Bi on Nb's site in amorphous Ni60Nb40, mean over sites
functional: PBEsol on r2SCAN geometries
remark: the same calculation in r2SCAN missed its lab check; a learned potential made the glass; only 1 site gave a value; sites were chosen for an easy hop of the host's atom
ΔQ relative to Nb self-diffusion (ΔE_m − E_b, vacancy mechanism, E_b > 0 for attraction): -0.57 eV